Computed values

crystal  space group  system  functional  remark  result
third transition state in the aqueous oxidation of the Ge-Ge bond of GeH(OH)2-GeH3 (a cluster model of germanium) by H2SO5  -  3 further explicit waters, etchant at 1 mol/L, its parts already together, multistep oxidation; at this point: 2 Ge-O bonds form, Ge-Ge breaks and O-O breaks  B3LYP-D4/C-PCM  -  r(Ge–Ge_leaving) 2.579 angstrom; imaginary frequency magnitude 497 cm-1; Ge-O distance (forming bond) 3.206 angstrom; angle between the forming bond and the leaving-group bond 90 °
RuCl4 on Ru/Si-terminated RuSi(110) (CsCl type) with 12.3 H/nm² precoverage  -  0.97 nm² of surface per periodic cell  optB88-vdW//rev-vdW-DF2  the same calculation in rev-vdW-DF2 missed its lab check on clean surfaces; the surface itself rearranges; the layer rearranges into a higher form than its reference, and a lower one may exist  binding energy to the surface (negative if bound) -2.22 eV; change in adsorbate binding energy from the clean surface (positive = weakened, negative = strengthened) 2.04 eV
HZO  Pc  F_O–Y_Hf complex, polar orthorhombic phase, Hf and Zr in alternate (001) planes, charge +1, spin 1/2, on the O site with 2 Hf and 1 Zr at a mean 2.11 Å, about C1 symmetry, nucleus: Zr with 7 O at 2.05 to 2.24 Å, 2.17 Å from the atom with the most spin  PBEsol on HSE06 geometries  a lower, rearranged state exists  e²qQ/h (⁹¹Zr) 32.4 MHz; spin-up minus spin-down electron count in the atom's Voronoi cell -0.013 electrons
TiCl* → Ti* + Cl* on Al-terminated Al3Ti(110) with 5.7 Al(CH3)/nm² precoverage  -  1.4 nm² of surface per periodic cell  harmonic transition-state theory on r2SCAN+rVV10//rev-vdW-DF2  the same calculation in rev-vdW-DF2 missed its lab check on clean surfaces' barriers; the layer has a lower arrangement that the search missed; the search may have missed a lower arrangement of the layer; no saddle, and the path may rise further  lg(k_fwd/s⁻¹) at 200 °C 1.5; lg(k_fwd/s⁻¹) at 300 °C 3.4; lg(k_fwd/s⁻¹) at 400 °C 4.8
α-quartz germania  P3121  Cd_Ge center  DD-RSH-CAM  a charge may not be stable; the host's gap may be too wide  donor level (0/+1) above E_v 4.03 eV; donor level (0/+1) below E_c 4.35 eV; acceptor level (−1/0) above E_v 4.18 eV; acceptor level (−1/0) below E_c 4.19 eV
β-Si3N4(10-10) surface with 4.5 NH2 groups and 4.5 NH groups per nm²  -  etch step (*N)3SiF + HCl(g) → (*N)2SiClF + *NH (HCl breaking the Si-N back bond), computational cell spanning 1.32 nm² in the surface plane  HSE06-D3(BJ)//r2SCAN+rVV10 with a CCSD(T) cluster correction  r2SCAN+rVV10 missed its lab check on barriers; a higher saddle may lie on the way  barrier height relative to the separated reactants 1.07 eV; energy barrier for the reverse reaction 0.49 eV
amorphous ZrF4  -  reaction Zr(CO)2* + 4 F* → Zr vacancy + ZrF4(CO)2(g) at a top Zr atom (originally bonded to 6 F), simulation cell with a 1.39 nm² cross-section parallel to the surface  r2SCAN+rVV10  not checked against measurements; one site of one small amorphous model  etch product desorption energy 3.13 eV
amorphous In-Ga-Zn oxide (In:Ga:Zn = 4:1:1)  -  nearest metal to an H on metal at an O vacancy holding one H (charge -1; with two electrons trapped on metals)  HSE06 ΔSCF on r2SCAN geometries  not checked against measurements; a learned potential made the glass; most sites may ionize in a larger cell; some sites include a lasting rearrangement of the glass; most sites are probably less stable than at charge +1  site-to-site variation (1σ) in the Zn 2p core-level shift across the 6 sites where the atom in question is Zn 0.35 eV
SiH2Cl–H bond-breaking step SiH3Cl* → SiH2Cl* + H* on Si-terminated TaSi2(10-12) with 3.9 N(CH3)2 nm⁻² preadsorbed  -  1.53 nm² of surface per periodic cell  r2SCAN+rVV10//rev-vdW-DF2  not checked against measurements; a pose with a barely broken bond is lower; an adsorbed state may be short-lived; the surface itself rearranges; the layer rearranges into a higher form than its reference, and a lower one may exist  reaction energy relative to isolated adsorbed species, without coadsorbate interactions -0.52 eV
a-In–Ga–Zn–O with cation ratio In:Ga:Zn = 3:1:2  -  Ga atom (bonded to 4 O; 3.45 Å from the defect) at an O vacancy (charge 0; the missing O was bonded to 1 In and 2 Zn; nearest metals Zn at 1.7 Å, Zn at 1.8 Å, In at 1.8 Å, In at 3.2 Å and Ga at 3.5 Å)  HSE06 on r2SCAN geometries  such values missed their lab check; a learned potential made the glass  ⁷¹Ga C_Q 20.1 MHz
a free-standing (-111) film of 6 cation layers cut from monoclinic (P21/c) HfO2  -  bare, doped with 2 In for Hf and 1 O vacancy per 44 Å² cell, dopants in the second cation layer  one-shot HSE06 on r2SCAN+rVV10 orbitals and geometries  the same calculation in r2SCAN+rVV10 missed its lab check; includes a move of the O vacancy to the surface  E_seg of In from mid-film, negative = favorable -0.270 eV per In
corundum (aluminum oxide)  -  Mg_Al–Cu_i complex, charge +1, spin 1/2, about C1 symmetry, nucleus: O with 4 Al at 1.91 to 2.11 Å and 1 Cu at 1.96 Å, 1.96 Å from the atom with the most spin  r2SCAN on HSE06 geometries  in a test radical the isotropic part was over 25% off the all-electron value  a_iso(¹⁷O) -32.8 MHz; axial component of the ¹⁷O hyperfine tensor, (A∥ − A_iso)/2 -14.8 MHz
Mg3CdTe4  P-43m  Rh_Cd center, ordered alloy, chemical potentials referenced to the elemental phases  rev-vdW-DF2 with HSE06 band edges  not checked against measurements  formation energy with the Fermi level at midgap 2.47 eV; thermodynamically stable charge state at E_F = E_VBM + E_g/2 0.00 e
anatase TiO2 supercell of 16 formula units with 1 La and 1 V substituting for Ti  -  lowest-energy configuration found, zero stress, space group P1, axes of the ideal anatase cell with a ≤ b  r2SCAN+rVV10  not checked against measurements; includes local shifts around the defects  average polar displacement of Ti along a 0.003 angstrom; mean Ti polar displacement along the b axis 0.000 angstrom; average c-axis polar displacement of titanium atoms 0.051 angstrom
gas-phase reaction of the precursor Rh(C2H4)(acac) with the co-reactant PH3, giving RhH(C2H4)(acac)(PH2) by oxidative addition  -  acac: acetylacetonate  PBE0-D3(BJ)//ωB97X-D3(BJ)  the same calculation in ωB97M-V missed its lab check on transition metals' reaction enthalpies; the bond is only partly broken in the product  heat of reaction ΔH at 298 K -130.9 kJ mol⁻¹
clean monoclinic HfO2(-111) substrate after CF3 adsorption  -  non-dissociative adsorption, θ = 0.76 nm⁻²  HSE06-D3//r2SCAN+rVV10  not checked against measurements  ΔE_ads (negative means binding) -1.22 eV
reactant complex of the gas-phase reaction HfCp2Cl2 + Si(NH2)4 → Hf(NH2)Cp2Cl + SiCl(NH2)3  -  singlet; second reactant: a molecular model of an amino group; surface modeled: silicon nitride  PW6B95-D3(BJ)//ωB97X-D3(BJ)  not checked against measurements  ΔH_298 with respect to the isolated reactants -35.7 kJ mol⁻¹
homogeneous gas-phase ligand exchange Ti(N(CH3)2)4 + SiH2I2 → Ti(N(CH3)2)3I + SiH2IN(CH3)2  -  -  transition-state theory with Eckart tunneling on PW6B95-D3(BJ)//ωB97X-D3(BJ)  not checked against measurements; part of the path wasn't followed, so the barrier may be higher; overstated, as the saddle lies below the reactants  log10 rate constant (cm3 molecule-1 s-1, 100 °C, high-P limit) -15.0; log10 rate constant (cm3 molecule-1 s-1, 200 °C, high-P limit) -15.5; log10 rate constant (cm3 molecule-1 s-1, 300 °C, high-P limit) -15.7; log10 rate constant (cm3 molecule-1 s-1, 400 °C, high-P limit) -15.9
the reaction Cu(dmap)2* → Cu(CH3N(CH3)CH2CH(CH2)O)(dmap)* + H* on Al-terminated θ-CuAl2(001) precovered with 1.6 dmap per nm²  -  1.83 nm² cell, dmap: 1-dimethylamino-2-propoxide  optB88-vdW//rev-vdW-DF2  the same calculation in rev-vdW-DF2 missed its lab check on clean surfaces' barriers; the surface itself rearranges; the layer rearranges into a higher form than its reference, and a lower one may exist  transition-state energy relative to the gas-phase reactant -1.88 eV
PF3 adsorbed on Si-terminated MnP-type RhSi(011) (axes b < a < c) precovered with 15.2 Si per nm²  -  1.58 nm² cell  rev-vdW-DF2  -  adsorbate net charge from Bader charge analysis -0.08 e; ΔWF on adsorption 0.22 eV; largest harmonic frequency of the adsorbed species 801 cm-1
a-In–Ga–Zn–O with cation ratio In:Ga:Zn = 3:2:1  -  O atom (bonded to 2 In and 1 Ga; 3.55 Å from the defect) at an O vacancy (charge +2; the missing O was bonded to 1 In and 2 Ga; nearest metals Ga at 1.7 Å, In at 2.3 Å, Ga at 2.9 Å, Ga at 3.0 Å and In at 3.5 Å)  DFT-r2SCAN  not checked against measurements; a learned potential made the glass; without the cell's charged background, about 0.2 eV higher per unit of positive charge; with the core hole its sign may differ  initial-state O 1s binding energy relative to the average for oxygen in the defect-free film 0.02 eV; O 1s binding energy shift in the initial-state approximation, relative to the same atom without the defect -0.16 eV
Ta impurity at the Σ9 (221)[1-10] symmetric tilt grain boundary in face-centered cubic Rh  -  solute swapped for a Rh atom 2.4 Å from the plane of the boundary, one per 0.87 nm² of boundary area  DFT-r2SCAN  this method missed its lab check  E_seg vs. substitutional solute in bulk Rh (E_seg < 0: segregation favored) 0.20 eV
(111) surface of SrF2  -  reaction Sr(acnac)2* → Sr vacancy + Sr(acnac)2(g) (acnac = 4-iminopent-2-en-2-olate) at a top Sr atom (originally bonded to 7 F), simulation cell with a 1.29 nm² cross-section parallel to the surface  rev-vdW-DF2//r2SCAN+rVV10  not checked against measurements  etch product desorption energy 4.39 eV
C2H5 adsorbed on Ir(111) precovered with 1.9 (Cp) per nm²  -  1.61 nm² cell  optB88-vdW//rev-vdW-DF2  the same calculation in rev-vdW-DF2 missed its lab check on clean surfaces; the layer has a lower arrangement that the search missed  formation energy ΔE_f with respect to gaseous CH4 and H2 0.70 eV